| crystal | symmetry | case | theory | remark | electron affinity (EA) [eV] |
|---|---|---|---|---|---|
| OSr$_{2}$Te | No. 63 | (110) face, 12.2 Å film | HISS+SOC | - | 2.3 |
| GaInSSe | - | point defect Pb$_{Ga}$ in a sheet, 1 in 9 | HSE06 hybrid DFT | doubtful | 5.0 |
| O$_{7}$PV$_{3}$ | - | film with its surfaces parallel to the (11$\bar{2}$0) planes, about 8 Å thick (on the ordered crystal's own axes) | r2SCAN meta-GGA | - | 4.1 |
| N$_{5}$Sc$_{4}$Y | No. 12 | (100) face, 18.6 Å film | rVV10 | - | 3.7 |
| Ca$_{2}$ClN | No. 194 | (11$\bar{2}$0) face, 3.6 Å film | r2SCAN meta-GGA | - | 1.4 |
| ScSbSe2Te | - | sheet | DFT (PBEsol) | doubtful | 3.9 |
| Cl$_{2}$Cs | No. 139 | (100) face, 9.4 Å film | DFT (PBEsol) | - | 4.0 |
| S$_{5}$Se$_{3}$Sn$_{4}$ | - | atomically thin sheet | DFT-LDA | doubtful | 5.4 |
| pyrite-type RuSe$_{2}$ | - | (001) face, 12.0 Å film | HSE06@PBE | - | 4.2 |
| Br$_{3}$InSn | No. 161 | (11$\bar{2}$0) face, 15.9 Å film | r2SCAN meta-GGA | - | 3.5 |
| NaLi2LaP2 | P-3m1 | (11-20) surface, 10.7 Å film | MS1 | - | 2.5 |
| MnPt$_{2}$Se$_{6}$ | - | point defect Se$_{Pt}^{0}$ in a sheet, 27-atom cell | r²SCAN+rVV10 | - | 4.9 |
| S$_{5}$Se$_{5}$Sn$_{4}$Ti | - | point defect v$_{Se}^{0}$ (site 1 of 5) in a sheet, 30-atom cell | HISS | - | 5.1 |
| KHBr2 | I4/mcm | (100) surface, 7.3 Å film | DFT-LDA | - | 2.6 |
| InGa4As2Sb3 | R3m | (11-20) surface, 4.3 Å film | DFT (PBEsol) | - | 3.8 |
| MgCd2S3 | P-3m1 | (10-10) surface, 6.5 Å film | DFT (PBEsol) | - | 4.0 |